DFT results

| crystal | symmetry | case | functional | remark | result |
|---|---|---|---|---|---|
| Bi3SbGe2O10 | P1, No. 1 | - | MACE-MPA-0 (machine-learned potential) | - | bulk modulus 48 GPa |
| CsNaNb2O6 | Pm, No. 6 | - | SG4 | doubtful | mean electron mass 0.50 electron masses |
| gamma2′-AuCd | - | - | HSE12 | - | density of states within about 0.4 eV of the Fermi level 0.243 states/eV per atom; highest zone-centre vibration of the computed cell 145.4 cm⁻¹ |
| LaYV2O8 | I-4m2, No. 119 | P = 12 GPa | PBEsol | - | volume 13.0 Å³ per atom |
| Mn5SSe3Te | R3m, No. 160 | in the Zn5SSe3Te lattice | PBEsol | - | density of states within about 0.2 eV of the Fermi level 0.721 states/eV per atom; spin polarisation near the Fermi level -24.17 %; largest spin moment on one atom 4.109 μB |
| Hg7S4Se3 | R3m, No. 160 | - | r2SCAN | - | energy of formation -0.23 eV per atom |
| distrontium germanide | Fm-3m, No. 225 | - | PBEsol | - | calculated band gap 0.26 eV |
| LaPdAuZn | R3m, No. 160 | in the LaPdCuZn lattice | HSE06 | without LO-TO splitting | top optical phonon 194 cm⁻¹ |